DFT results

| formula | system | functional | remark | result |
|---|---|---|---|---|
| initially bare α-Al2O3(0001), after replacing 2.9 O per nm² by S | cell area 1.37 nm² | r2SCAN+rVV10 | a rebuilt layer, which a real surface needn't reach | ⟨q_Bader⟩ before modification, surface Al sites taking up 1 added S 2.57 e; average Bader charge on surface Al atoms with 1 added S, after surface modification 2.53 e; pre-modification average Al–O back-bond distance (bonds that remain unbroken) at surface Al sites that bind 1 added S 1.779 angstrom; post-modification average Al–O back-bond distance (unbroken bonds) at surface Al sites with 1 added S 1.822 angstrom |
| bare Ir(111) | ordered monolayer of the sulfonic acid C8H18O3S (R-SO3H → RSO3* + ½ H2, R = octyl), 3.93 molecules per nm², 1 per cell | rev-vdW-DF2 | - | number of gauche defects in the chains 0 per cell; average number of bonds to the surface 2 per molecule; mean d(O_mol–Ir_surf) 2.14 angstrom |
| a-BN with sp² hybridization | reaction B-N + HCl → B-Cl + H-N of one molecule with one B-N bond, for one 1.44 Å B–N linkage taken as typical, its attacked B starting with 3 bonds to N and its outgoing N with 3 to B at 110° and 119° to the linkage, once the molecule has reacted | r2SCAN+rVV10 | the glass is a bond-switching model | d(B–N) between the attacked and leaving atoms 2.62 angstrom; separation between the B under attack and the incoming molecule's Cl 1.80 angstrom; distance between the Cl of the molecule and the transferred H 2.60 angstrom; interatomic distance between the departing N and the migrating H 1.02 angstrom |
| bare rutile TiO2(110) | ordered monolayer of the phosphonic acid C12H11O3P (R-PO(OH)2 → RPO3H* + H*, R = biphenyl-4-yl, H* on a surface anion) | BEEF-vdW on rev-vdW-DF2 geometries | not checked against measurements; sensitive to the slab's thickness; a small difference, which magnifies errors; at one density or more, not every molecule is bonded to the surface; at one density or more, protons moved, so the layer isn't quite the equation's product | differential reaction energy per molecule from 3.49 to 5.23 molecules/nm² (negative = favorable) 0.7 eV |
| gaseous MnCp(CO)2(NCMe) | name: (acetonitrile)dicarbonyl(cyclopentadienyl)manganese | ωB97X-D3(BJ) | - | ZPVE 4.119 eV |
| one adsorbed Nb atom on an Mo(100) substrate | - | PBEsol | - | ΔE for adatom–surface atom exchange -0.080 eV |
| amorphous In-Ga-Zn oxide (In:Ga:Zn = 1:1:4) | In atom (bonded to 5 O; 3.47 Å from the defect) at interstitial H (charge +1; as a hydroxyl; nearest metals Zn at 2.3 Å, Ga at 2.6 Å, Ga at 2.7 Å, In at 2.9 Å and Zn at 2.9 Å) | r2SCAN | such values missed their lab check, which had only other elements; a learned potential made the glass; the sign means little, as η is near 1 | C_Q(¹¹⁵In) 99 MHz; EFG asymmetry parameter η 0.93 |
| AlN(10-10) surface with every topmost Al capped by one NH2 and every topmost N by one H | C atom (in C9H17N2Zr; bonded to H, 2 C and Zr; one of 5 alike) of the adsorbed product of the step N-H* + ZrCp(NMe2)3 → N-Zr(C5H5)(NMe2)2* + HNMe2, adsorbed at an areal density of 1.08/nm² | PBEsol ΔSCF on r2SCAN+rVV10 geometries | not checked against measurements; the product may have lower forms | C 1s binding energy shift with respect to C bonded to H, 2 C and Zr in the free CpZr(NMe2)3 molecule -1.40 eV |